YPS [Pnma] | DFT-HSE06 | calculated least direct gap 0.92 eV | calculated band gap with spin-orbit coupling 0.90 eV
monoclinic Ca2TaMoO6 [#12] | r2SCAN+U | elastic constant (C44) 102 GPa | elastic constant (C55) 98.9 GPa | elastic constant (C66) 58.0 GPa | elastic constant (C15) 23.9 GPa | elastic constant (C25) -33.9 GPa | elastic constant (C35) -30.4 GPa
La2CdO2Se2 [P42/nmc] | DFT-r2SCAN | electrons per atom (filled shells, La 5d) 1.3 | band centre from the valence band top (filled shells, La 5d) -2.95 eV | electrons per atom (filled shells, La 4f) 0.2 | band centre from the valence band top (filled shells, La 4f) -2.10 eV | electrons per atom (filled shells, Cd 4d) 10 | band centre from the valence band top (filled shells, Cd 4d) -7.95 eV
rhombohedral In6ReO12 [#148] | DFT-r2SCAN | electrons per atom (filled shells, O 2p) 4.9 | band centre from the valence band top (filled shells, O 2p) -4.16 eV
tetragonal EuGd4N5 [#139] | DFT-r2SCAN | nearest neighbours (Gd–N) 2.45 Å | nearest neighbours (Eu–N) 2.50 Å
trigonal PbPa2Se6 [#162] | r2SCAN+rVV10 | electron density of states mass 25 m_e | effective density of conduction states at 300 K 3.2e+21 per cm³ | distance to the next conduction band 0.00 eV | hole mass 0.35 m_e | hole density of states mass 0.34 m_e | effective density of valence states at 300 K 4.9e+18 per cm³
tetragonal La2IrAuC [#123] | DFT-r2SCAN | nearest neighbours (Ir–C) 1.93 Å | nearest neighbours (La–C) 2.69 Å | nearest neighbours (La–Au) 3.31 Å
monoclinic C6H18Cl4P2Si [#14] | r2SCAN+rVV10 | electron density of states mass 9.9 m_e | effective density of conduction states at 300 K 7.8e+20 per cm³ | distance to the next conduction band 0.00 eV | hole mass 46 m_e | hole density of states mass 24 m_e | effective density of valence states at 300 K 2.9e+21 per cm³
orthorhombic Ta6Mn5Co [#71] | DFT-r2SCAN | net magnetic moment 0.14 μB per atom
hexagonal Na3GdMn3O3(AsO4)3 [#176] | r2SCAN+U shifted to the HSE06 gap | refractive index at 589 nm (across c) 1.85 | refractive index at 589 nm (along c) 1.96
triclinic C14H14N2O [#2] | r2SCAN+rVV10 | shear modulus 5.8 GPa | Young's modulus 15.2 GPa | Poisson ratio 0.30 | density 1.38 g/cm³ | hydrostatic bulk modulus 11.8 GPa | universal anisotropy index 2.4
cubic YCo4Zn [#216] | DFT-r2SCAN | plasma frequency 4.20 eV | rms Fermi velocity 3.00 ×10⁵ m/s | resistivity times mean free path 9.90 ×10⁻¹⁶ Ω m² | spin polarisation of current 28 %
double perovskite LiLa2IrO6 | DFT-r2SCAN | mean electron effective mass 5.60 electron masses
monoclinic TbMoO4Cl [#12] | DFT-r2SCAN | electrons per atom (filled shells, Tb 5d) 1.2 | band centre from the valence band top (filled shells, Tb 5d) -3.15 eV | electrons per atom (filled shells, Mo 4d) 3.4 | band centre from the valence band top (filled shells, Mo 4d) -4.59 eV | electrons per atom (filled shells, O 2p) 4.7 | band centre from the valence band top (filled shells, O 2p) -2.90 eV
La3Ag4In4 [Immm] | DFT-r2SCAN | nearest neighbours (Ag–In) 2.81 Å | nearest neighbours (La–Ag) 3.32 Å | nearest neighbours (La–In) 3.34 Å
orthorhombic Mg2Ir2Ge [#71] | DFT-r2SCAN | mean Bader basin volume (Mg) 5.9 Å³ | mean Bader basin volume (Ir) 28.4 Å³ | mean Bader basin volume (Ge) 16.6 Å³
K4U3TiS8 [R-3m] | r2SCAN+rVV10 | mean Bader basin volume (K) 20.6 Å³ | mean Bader basin volume (U) 20.8 Å³ | mean Bader basin volume (Ti) 12.1 Å³ | mean Bader basin volume (S) 30.9 Å³
orthorhombic Ru2ZnSi [#63] | DFT-r2SCAN | unscreened plasma energy of free electrons 5.63 eV | least unscreened plasma energy over polarisations 5.24 eV | lowest plasmon 1.92 eV | width of clear window above plasmon 0.00 eV | sunlight absorbed by an opaque piece 36 % | daylight through a 10 nm film 39 %
Sr2Fe2As2N [C2/m] | DFT-r2SCAN | volume 19.8 Å³ per atom
tetragonal Rb2NiRhF6 [#139] | r2SCAN+U | net magnetic moment 0.00 μB per atom
trigonal BaLaCu2As2 [#164] | DFT-r2SCAN | resistivity times mean free path along worst axis 212 ×10⁻¹⁶ Ω m²
hexagonal NaNbTe2 [#194] | r2SCAN+rVV10 | calculated least direct gap with spin-orbit coupling 0.90 eV
Ba2CaLaS4 [P2/m] | r2SCAN+rVV10 | interband ε2 (3 eV) 0.10 | interband ε2 (5 eV) 4.5
Ni6InSi [P4/mmm] | DFT-r2SCAN | field gradient Vzz (In) 3.38 ×10²¹ V/m² | field gradient's asymmetry (In) 0.00 | quadrupole coupling size (In) 63.1 MHz | highest NQR line (In) 10.5 MHz | field gradient Vzz (Si) -0.53 ×10²¹ V/m² | field gradient's asymmetry (Si) 0.00